DFT results

We ran r2SCAN on HSE06 geometries on the germanium-magnesium pair (Ge_Al–Mg_Al) in alpha-aluminium oxide (space group R3̄c) (charge -1, spin 1/2, about C3 symmetry, nucleus: O with 3 Al at 1.82 to 1.94 Å and 1 Ge at 2.04 Å, 2.04 Å from the atom with the most spin, mean of 3 alike) (remark: this charge is never the stable one) and found that its ¹⁷O quadrupole coupling constant is 2.36 MHz and its site spin magnetisation (Voronoi-cell integration) is 0.121 electrons.
When the phosphorus-fluorine pair (P_Si–Fᵢ) in 4H-carborundum (space group P6₃mc) (4H polytype, charge +1, spin 1/2, on the quasi-cubic site of Si, about C1 symmetry, nucleus: Si with 4 C at 1.83 to 1.88 Å, 1.83 Å from the atom with the most spin) is calculated with DD-PBE0 on HSE06 geometries (remark: this charge is never the stable one), the site spin magnetisation (Voronoi-cell integration) is 0.015 electrons.